Si: silicon with 1 B, 1 N and 2 H added, and 1 Si removed, structure b0ebb1
functional: DFT (r2SCAN)
energy relative to the initial configuration: -0.52 eV

HfO2: monoclinic HfO2 with 2 O added, in charge state −2, structure a914dd
functional: PBEsol
energy relative to the initial configuration: -0.41 eV